First-principles data

Crystal, Space group, Case, Theory, Remark, Result
orthorhombic Yb3Co, Pnma, "(1 0 0) surface plane, 10.7 Å thick layer", PBEsol, -, density of states within about 0.2 eV of the Fermi level 7.655 states/eV per atom
rhombohedral TiV2NiSi2, R-3m, -, LDA, -, density of states within about 0.2 eV of the Fermi level 1.109 states/eV per atom
rhombohedral Ti2InS, R3m, -, HSE06, -, density of states within about 0.2 eV of the Fermi level 0.524 states/eV per atom; mean Fermi velocity 3.646 10⁵ m/s
tetragonal CaCoNiGe2, I-4m2, -, MVS, -, density of states within about 0.2 eV of the Fermi level 0.504 states/eV per atom; spin polarisation near the Fermi level -2.76 %; largest spin moment on one atom 1.242 μB
YRh4Ga2Al, R-3m, "(10-10) surface, 5.0 Å film", HSE12s, -, density of states within about 0.2 eV of the Fermi level 0.409 states/eV per atom
orthorhombic La3Al2Sn2, Immm, "(0 1 0) surface plane, 6.8 Å thick layer", PBEsol, -, density of states within about 0.2 eV of the Fermi level 1.071 states/eV per atom
TaWMo2, Immm, "(010) surface, 4.5 Å film", LDA, -, density of states within about 0.2 eV of the Fermi level 1.315 states/eV per atom
monoclinic ScHfTe4, P2/m, "sheet, number of layers: 2", rMS-RPBEl, -, density of states within about 0.2 eV of the Fermi level 0.395 states/eV per atom
rhombohedral PdPt2Sb2, R-3m, -, PBEsol, -, density of states within about 0.2 eV of the Fermi level 0.367 states/eV per atom; shear modulus (Hill average) 30.74 GPa; Young's modulus (Hill average) 86.11 GPa; elastic constant C11 174.9 GPa; elastic constant C12 140.7 GPa; elastic constant C13 111.1 GPa
tetragonal SrRh2SiAs, I4mm, "(1 0 0) surface plane, 8.2 Å thick layer", r2SCAN, -, density of states within about 0.2 eV of the Fermi level 0.533 states/eV per atom
rhombohedral V2ZnN, R-3m, "(11-20) surface plane, 5.7 Å thick layer", HSE06, -, density of states within about 0.2 eV of the Fermi level 0.373 states/eV per atom
tetragonal MgAg2Cu, I4/mmm, "(1 0 0) surface plane, 8.0 Å thick layer", PBEsol, -, density of states within about 0.2 eV of the Fermi level 0.344 states/eV per atom
tetragonal RhCo3, P4/mmm, "(1 1 0) surface plane, 5.4 Å thick layer", LDA, -, density of states within about 0.2 eV of the Fermi level 1.758 states/eV per atom; spin polarisation near the Fermi level -47.02 %; largest spin moment on one atom 1.781 μB
FeCuO, P4/nmm, "sheet, 2 layers", rVV10, not the ground state, density of states within about 0.2 eV of the Fermi level 0.749 states/eV per atom; spin polarisation near the Fermi level -49.54 %; largest spin moment on one atom 2.946 μB
CaAgGe2, P21/m, -, HISS, -, density of states within about 0.2 eV of the Fermi level 0.199 states/eV per atom
orthorhombic SrZnGa2, Cmcm, "(0 1 0) surface plane, 10.6 Å thick layer", BEEF-vdW, doubtful, density of states within about 0.2 eV of the Fermi level 0.392 states/eV per atom
AuCu3-type YPd3, -, "(1 1 1) surface plane, 11.7 Å thick layer", LDA, -, density of states within about 0.2 eV of the Fermi level 0.544 states/eV per atom
tetragonal Sc2Pd2Ag, P4/mbm, "(1 0 0) surface plane, 3.7 Å thick layer", r2SCAN+SOC, doubtful, density of states within about 0.2 eV of the Fermi level 0.802 states/eV per atom
tetragonal Y5NiSe4, I4/m, "(0 0 1) surface plane, 11.4 Å thick layer", r2SCAN+rVV10, "doubtful: the average over energy may be far from the value at the Fermi level itself, and can even change the other way", density of states within about 0.2 eV of the Fermi level 0.692 states/eV per atom
tetragonal Mg5Sc4, I4/mmm, -, HSE06, -, density of states within about 0.2 eV of the Fermi level 0.827 states/eV per atom
IrCu, -, "(100) film, around 11 Å thick, {111} surface in the parent cubic setting", LDA, -, density of states within about 0.2 eV of the Fermi level 1.198 states/eV per atom
rhombohedral Ti2VMo2, R-3m, "(0001) surface plane, 4.5 Å thick layer", HSE06, -, density of states within about 0.2 eV of the Fermi level 0.712 states/eV per atom
AuAg6Zn2, C2/m, -, vdW-DF2, doubtful, density of states within about 0.2 eV of the Fermi level 0.238 states/eV per atom
tetragonal ZrFeNiSi2, I-4m2, "(1 0 0) surface plane, 5.6 Å thick layer", r2SCAN, -, density of states within about 0.2 eV of the Fermi level 0.670 states/eV per atom; spin polarisation near the Fermi level 9.32 %; largest spin moment on one atom 2.683 μB